Computed values

Pb2Sn2HgTe5 (space group Cm) | PET-MAD-S 1.6 (machine-learned potential) | E_form -0.35 eV atom⁻¹
monoclinic CaInO2I (space group C2/m, monoclinic) | DFT (LDA) | E_form -2.19 eV atom⁻¹